Simulation summary

[r2SCAN meta-GGA] Ge at the (21-31) twin interface of hcp Ru, areal solute density 1/0.93 nm⁻² (remark: this method missed its lab check): min E_seg vs. substitutional solute in bulk Ru (E_seg < 0: segregation favored) = -1.05 eV